* tetragonal LaMnRhGe2 [I-4m2, tetragonal], platinum at the rhodium position, 1 in every 6 substituted: r2SCAN meta-GGA DOS near EF (about ±0.4 eV) 0.488 states/eV per atom, degree of spin polarisation around EF -1.74 %, total spin moment ms of the cell 0.404 μ_B, largest atomic spin magnetic moment 3.864 μ_B
* FrLi2As [Pmmn], (010) surface, 7.0 Å film: HISS calculated band gap 1.3 eV
* monoclinic zinc tungstate [P21/c, monoclinic], (001) slab, 10.3 Å thick film: vdW-DF3-opt1 ionisation energy 7.4 eV
* tetragonal Ag3SiTe4 [I-42m, tetragonal]: r2SCAN+D3(BJ)-ATM average volume per atom 30 Å3/atom
* PdPt2Sb2 [R-3m]: DFT (PBEsol) DOS near EF (about ±0.2 eV) 0.367 states/eV per atom, isotropic shear modulus μ (Hill approximation) 30.74 GPa, isotropic Young's modulus in the Voigt–Reuss–Hill (VRH) scheme 86.11 GPa, C11 174.9 GPa, C12 140.7 GPa, C13 111.1 GPa
* tetragonal PdPtCo2Ge2 [P4mm, tetragonal], neutral cobalt-on-palladium antisite defect, 24-atom supercell, elemental reference states: r2SCAN meta-GGA defect formation energy 0.7 eV
* hexagonal Ti4InSnC2 [P-6m2, hexagonal], neutral vacant titanium site (site 1 of 2), 32-atom supercell, elemental reference states: OFR2 (remark: doubtful: it includes the strain energy of another functional's geometry) defect formation energy 4.0 eV
* TiRhCu [I4mm], (110) surface, 11.1 Å film: AM05 WF 4.1 eV
* trigonal VSnGe [P3212, trigonal]: HSE06 hybrid DFT DOS near EF (about ±0.4 eV) 0.207 states/eV per atom, degree of spin polarisation around EF -63.84 %, isotropic shear modulus μ (Hill approximation) 74.88 GPa, isotropic Young's modulus in the Voigt–Reuss–Hill (VRH) scheme 185.6 GPa, max. Γ phonon freq. (computed cell) 252.2 cm-1, largest atomic spin magnetic moment 1.299 μ_B
* Ca3Mg2Al7, (100)-cut slab, ~14 Å thick, indexed on the ordered crystal's axes, outermost Al replaced by Ga: DFT (PBEsol) (remark: doubtful: a label or description may not fit the structure that was computed) DOS near EF (about ±0.2 eV) 0.457 states/eV per atom
* cubic TiMnFePt [F-43m, cubic], (110) slab, 4.2 Å thick film: PBEsol+SOC (remark: doubtful) DOS near EF (about ±0.2 eV) 1.130 states/eV per atom, largest atomic spin magnetic moment 3.295 μ_B, largest single-atom μ_orb (magnitude) 0.014 μ_B
* tetragonal CrRu8 [I4/mmm, tetragonal]: MS-B86bl DOS near EF (about ±0.4 eV) 1.102 states/eV per atom
* RhCoP [P4/nmm]: HSE06 hybrid DFT (remark: doubtful: it includes the strain energy of another functional's geometry) ΔEf -0.6 eV per atom
* monoclinic Ti3WGe4Si4 [P2, monoclinic]: r2SCAN meta-GGA a-axis lattice constant 6.023 Å, b lattice parameter 4.837 Å, cell length c 6.044 Å
* BaSrZn2O4 [Amm2]: HSE06 hybrid DFT theoretical density 5.931 g/cm³, mean nearest-neighbour distance 2.148 Å, a-axis lattice constant 5.902 Å, b lattice parameter 3.409 Å, cell length c 11.68 Å, mean nearest-neighbour (NN) distance of barium for a coordination number of 6 2.726 Å
* trigonal IrCo3Ni2 [P3m1, trigonal], (11-20) slab, 5.1 Å thick film: HISS calculated band gap 0.0 eV
* Mn3Si [Fm-3m]: DFT-LDA magnetization M 0.3 Bohr magnetons per atom
* orthorhombic Ir4Cd3Si [Fmmm, orthorhombic]: DFT (PBEsol) average volume per atom 15 Å3/atom
* monoclinic zirconium(IV) chloride [P2/c, monoclinic]: rev-vdW-DF2 (remark: doubtful) hole conductivity effective mass (directional harmonic mean) 1.712 m₀
* monoclinic ordered Zr0.5Ti0.5SSe [Cm, monoclinic]: optB86b-vdW (remark: doubtful: it includes the strain energy of another functional's geometry) excess enthalpy over a mechanical mixture of P63mc ZrSSe and P63mc TiSSe 21.57 meV atom⁻¹
* cubic Cr4SnS8 [F-43m, cubic]: TM calculated band gap 0.0 eV
* orthorhombic Cs2NiPo2 [Immm, orthorhombic]: r2SCAN+rVV10 calculated smallest direct gap 0.802 eV
* monoclinic Ca5Pd2 [C2/c, monoclinic]: DFT (PBEsol) DOS near EF (about ±0.4 eV) 0.587 states/eV per atom
* L12 Fe3Pd [Pm-3m, cubic]: HSE06 hybrid DFT calculated band gap 0.0 eV